DFT results

hexagonal ScRuSi
functional: r²SCAN
formation energy: -0.97 eV/atom

VCr4Ir5 (P4/mmm)
functional: r²SCAN
formation energy: -0.14 eV/atom

tetragonal MnFeCo6Ga4 (I4/mmm)
functional: TM
remark: doubtful: it includes the strain energy of another functional's geometry
formation energy: -0.31 eV/atom

orthorhombic Ti4SiN2 (Cmcm)
functional: GGA-PBEsol
formation energy: -1.47 eV/atom

tetragonal Sr8Ca (I4/mmm)
functional: BEEF-vdW
remark: doubtful: it includes the strain energy of another functional's geometry
formation energy: 0.00 eV/atom

monoclinic PdNb2Se6 (C2/m)
functional: PET-OMat-S (machine-learned potential)
remark: doubtful: it includes the strain energy of another functional's geometry
formation energy: -0.70 eV/atom

monoclinic Pb3S2Se (P21/m)
functional: HSE
remark: doubtful: it includes the strain energy of another functional's geometry
formation energy: -0.57 eV/atom

orthorhombic IrAgGe2 (Pmn21)
functional: GGA-PBEsol
formation energy: -0.06 eV/atom

Cs2K2Na4Te3Se (Pm)
functional: GGA-PBEsol
formation energy: -1.00 eV/atom

orthorhombic Pb6Te3SeS2 (Pmmm)
functional: GGA-PBEsol
formation energy: -0.43 eV/atom

tetragonal SnGePb6 (P-42m)
functional: r²SCAN
formation energy: 0.18 eV/atom

orthorhombic Ni4GeSi (Pmn21)
functional: BLYP
remark: doubtful: it includes the strain energy of another functional's geometry
formation energy: -0.16 eV/atom

trigonal Co2AlSi2 (P-3m1)
functional: GGA-PBEsol
formation energy: -0.62 eV/atom

HgVO3 (P-1)
functional: r2SCAN+D3(BJ)
formation energy: -1.89 eV/atom

monoclinic Hf2Ti2Se5Te3 (Pm), free-standing 2D crystal, 1 layer thick
functional: HSE06+D3(BJ)
remark: doubtful: it includes the strain energy of another functional's geometry
formation energy: -1.02 eV/atom

tetragonal Al2Te2Se (I41md)
functional: WC
formation energy: -0.48 eV/atom

orthorhombic Ni8In3AuZn4 (Immm)
functional: r²SCAN
formation energy: -0.14 eV/atom

orthorhombic Ir4CuAlGa2 (Amm2)
functional: r2SCAN+SOC
remark: doubtful: it includes the strain energy of another functional's geometry
formation energy: -0.46 eV/atom

monoclinic AlInGa6Te6S2 (Cm)
functional: LDA
remark: doubtful: it includes the strain energy of another functional's geometry
formation energy: -0.40 eV/atom

orthorhombic LaCoIr (Imma)
functional: r²SCAN
formation energy: -0.34 eV/atom

rhombohedral MgCd3STe3 (R3m)
functional: HSE
formation energy: -0.72 eV/atom

tetragonal TaV2Co5 (I4/mmm)
functional: r²SCAN
remark: doubtful: it includes the strain energy of another functional's geometry
formation energy: -0.03 eV/atom

orthorhombic Zr3CuN (Cmcm)
functional: GGA-PBEsol
formation energy: -0.95 eV/atom

orthorhombic LaRu2B2 (Fddd)
functional: GGA-PBEsol
formation energy: -0.50 eV/atom